Computed values

crystal; space group; theory; result
C14H11BrO2S; P21; r2SCAN+rVV10; volume 10 Å³ per atom
BaNi3Ag2; P6/mmm, hexagonal; r²SCAN; net magnetic moment 0.2 μB per atom
MnCrO3; P-1, triclinic; HSE06; calculated least direct gap 2.89 eV
Ca3Y3MgTe8; R-3m; r2SCAN+rVV10; "field gradient Vzz (Ca) 0.62 ×10²¹ V/m²; field gradient's asymmetry (Ca) 0.24; quadrupole coupling size (Ca) 0.607 MHz; highest NQR line (Ca) 0.129 MHz; field gradient Vzz (Y) 2.18 ×10²¹ V/m²; field gradient's asymmetry (Y) 0.01"
MnPdGe; P-62m, hexagonal; r²SCAN; "electrons per atom (filled shells, Mn 3d) 5.5; band centre from the Fermi level (filled shells, Mn 3d) -3.28 eV; electrons per atom (filled shells, Pd 4d) 9.3; band centre from the Fermi level (filled shells, Pd 4d) -3.96 eV; electrons per atom (filled shells, Ge 4s) 1.5; band centre from the Fermi level (filled shells, Ge 4s) -9.49 eV"
NpBr4F; I4/m, tetragonal; r2SCAN+rVV10; "mean Bader basin volume (Np) 17.8 Å³; mean Bader basin volume (Br) 38.8 Å³; mean Bader basin volume (F) 16.1 Å³"
SrTi4O8; P-1; r2SCAN+U; "elastic constant (C44) 19.7 GPa; elastic constant (C55) 21.5 GPa; elastic constant (C66) 86.3 GPa; elastic constant (C14) -9.6 GPa; elastic constant (C15) -1.2 GPa; elastic constant (C16) 10.7 GPa"
HfZrPdCu; Amm2, orthorhombic; r²SCAN; density 10.1 g/cm³
MgIn2TiO6; R3, rhombohedral; r²SCAN; volume 11 Å³ per atom
CsPSeS2; Immm; r2SCAN+rVV10; "electrons per atom (filled shells, Cs 5p) 6.0; band centre from the valence band top (filled shells, Cs 5p) -7.28 eV; electrons per atom (filled shells, P 3p) 2.9; electrons per atom (filled shells, Se 4p) 4.3; band centre from the valence band top (filled shells, Se 4p) -2.40 eV; electrons per atom (filled shells, S 3p) 4.7"
FrTl4Cl5; Immm; r2SCAN+rVV10; formation energy -1.4 eV per atom
C12H10Cu3I3N6; P-1; r2SCAN+rVV10; "energy above hull 238 meV/atom; cohesive energy 4.74 eV/atom; density 3.06 g/cm³; formation energy with spin-orbit coupling 0.009 eV/atom"
melilite-type Ho2Be2GeO7; -; r²SCAN; formation energy -3.2 eV per atom
Nb2Rh9Zn; P4/mmm, tetragonal; r²SCAN; "unscreened plasma energy of free electrons 5.02 eV; least unscreened plasma energy over polarisations 4.10 eV; lowest plasmon 9.96 eV; plasmonic quality −ε1/ε2 at 633 nm 0.06; sunlight absorbed by an opaque piece 32 %; daylight through a 10 nm film 11 %"
GdCuO2; R-3m, rhombohedral; r²SCAN; "electron density of states mass 2.3 m_e; effective density of conduction states at 300 K 8.6e+19 per cm³; distance to the next conduction band of its spin 0.09 eV; hole mass 3.5 m_e; hole density of states mass 13 m_e; effective density of valence states at 300 K 1.2e+21 per cm³"
BN; Fmm2; r2SCAN+rVV10; "electrons per atom (filled shells, B 2p) 1.3; band centre from the valence band top (filled shells, B 2p) -4.50 eV; electrons per atom (filled shells, N 2p) 4.2; band centre from the valence band top (filled shells, N 2p) -4.46 eV"